Compound; System; Theory; Remark; Result
the reaction Hacac* → acac* + H* on Al/Co-terminated CoAl(110); Hacac: acetylacetone (enol), acac: acetylacetonate; rev-vdW-DF2; not checked against measurements; reaction energy (each species adsorbed separately) -1.02 eV
c-Si; Cl_Si center, net spin 1 μB at charge +2 and 0 μB at charge +1; HISS; "the spin is unsure; may be a broken-symmetry spin state; such barriers missed their lab check, and real ones can be far lower"; "classical capture barrier from the configuration-coordinate curves (hole capture at charge +1) 0.32 eV; Marcus capture barrier (hole capture at charge +1) 0.02 eV"
bare non-crystalline InGaZnO₄; "C atom (in C2H6N; bonded to 3 H and N; one of 2 alike) of the adsorbed product of the step Ta(NMe2)5 → Ta(NMe2)4* + NMe2*, coverage 0.86 per nm²"; HSE06 ΔSCF on r2SCAN+rVV10 geometries; "its lab check passed, but had no case like this; one small patch, and a learned potential made the glass; the product may have lower forms"; core-level C 1s binding energy (from the vacuum level of the adsorbate-free surface, calibrated to one measured line) 291.13 eV
rutile TiO2 with 1 Al for Ti and 1 F for O in 8 formula units; lowest arrangement found, (110) film at 0% biaxial strain, space group Cm; DD-PBE0 on r2SCAN+rVV10 geometries; not checked against measurements; calculated band gap 3.45 eV
ZrO₂:La,Nb (3.12 and 3.12 cat%, respectively) in the monoclinic P21/c phase; stress-free, one quasi-random Zr30LaNbO64 cell; r2SCAN+rVV10; not checked against measurements; "shortest edge of the pseudocubic cell 5.140 Å; middle edge of the pseudocubic cell 5.247 Å; longest edge of the pseudocubic cell 5.287 Å"
Mn solute at the Cu Σ5(210)[001] STGB (fcc); substituting for Cu, 1.17 solute atoms per nm²; LDA + Landauer transport; "the same calculation in r2SCAN missed its lab check on pure metals' clean boundaries; what a magnetic solute adds depends strongly on the functional; may not be converged"; "specific resistance added to the clean boundary's 0.057 fΩ m²; specific resistance 0.194 fΩ m²; mean electron reflection probability 18.4 %; Landauer conductance per area 0.9469 ×10¹⁵ S/m²"
Cu₂O(100) with 5.6 bridging OH/nm² (model of native copper oxide); reaction OH* + BuSH → SBu* + H2O (BuSH = butanethiol), 1.43 nm² cell; r2SCAN+rVV10; -; length of the new Cu-S bond in the product 2.14 Å
the reaction CH3CCHC(CH3)O* → CH3CCHC(CH2)O* + H* on Mo(110); -; RPBE//rev-vdW-DF2; not checked against measurements; reaction energy (each species adsorbed separately) -0.35 eV